Simulation summary

YRhTe [F-43m]; r2SCAN, on the structure from r2SCAN; high-frequency dielectric constant calculated with r2SCAN 14.97
Sr9P5N12 [C2/m]; r2SCAN, on the structure from HSE06; high-frequency dielectric constant calculated with r2SCAN 5.07
cubic BAs; r2SCAN, on the structure from r2SCAN; high-frequency dielectric constant calculated with r2SCAN 9.32
Be2PdS3 [P42/mmc]; r2SCAN, on the structure from HSEsol; high-frequency dielectric constant calculated with r2SCAN 7.32
K2PtAs2 [Pnma]; r2SCAN, on the structure from r2SCAN; high-frequency dielectric constant calculated with r2SCAN 5.98
RbTlPbO2 [P2_1/c]; r2SCAN, on the structure from r2SCAN+rVV10; high-frequency dielectric constant calculated with r2SCAN 5.54
Na2Cu2TiS4 [P4_2/mcm]; r2SCAN, on the structure from r2SCAN+rVV10; high-frequency dielectric constant calculated with r2SCAN 5.46
Na2CdGeSe4 [I-4]; r2SCAN, on the structure from HSEsol; high-frequency dielectric constant calculated with r2SCAN 4.84
sulvanite Cu3NbS4 [P-43m]; r2SCAN, on the structure from HSEsol; high-frequency dielectric constant calculated with r2SCAN 6.03
Cu2SiSe3 [Cmc2_1]; r2SCAN, on the structure from HSEsol; high-frequency dielectric constant calculated with r2SCAN 9.33
Tl2GeS3 [P-1]; r2SCAN, on the structure from HSEsol; high-frequency dielectric constant calculated with r2SCAN 6.70
HgB2S4 [I-4]; r2SCAN, on the structure from r2SCAN+rVV10; high-frequency dielectric constant calculated with r2SCAN 7.09
Sb2S3 [Pnn2]; r2SCAN, on the structure from r2SCAN+rVV10; high-frequency dielectric constant calculated with r2SCAN 8.27 [experiment: Sb2S3 (Pnma): electronic permittivity 9.5 (along c, 320 K, infrared reflectance)]
GaN [P3m1]; r2SCAN, on the structure from r2SCANh; high-frequency dielectric constant calculated with r2SCAN 5.42 [experiment: GaN (P63mc): electronic permittivity 5.47 (from refractive index squared)]
cubic CdIn2S4; r2SCAN, on the structure from HSE06; high-frequency dielectric constant calculated with r2SCAN 6.35 [experiment: electronic permittivity 6.5]
AuCl [Cmme]; r2SCAN, on the structure from r2SCAN+D4; high-frequency dielectric constant calculated with r2SCAN 4.87
SrAg2SiSe4 [I-42m]; r2SCAN, on the structure from HSE06; high-frequency dielectric constant calculated with r2SCAN 6.58
CaReN3 [C2/c]; r2SCAN, on the structure from r2SCAN; high-frequency dielectric constant calculated with r2SCAN 5.87
Cd(CN)2 [C2/m]; r2SCAN, on the structure from r2SCAN; high-frequency dielectric constant calculated with r2SCAN 2.58
CuPS [Cc]; r2SCAN, on the structure from HSEsol; high-frequency dielectric constant calculated with r2SCAN 10.81
CuPN2 [I-42d]; r2SCAN, on the structure from r2SCANh; high-frequency dielectric constant calculated with r2SCAN 6.01